Simulation summary

PdScAs (F$\bar{4}$3m, #216) by HSE06 -> heat of formation -1.27 eV per atom
BiIn$_{2}$RbI$_{6}$ (R3, #146) by vdW-DF3-opt2 -> heat of formation -0.91 eV per atom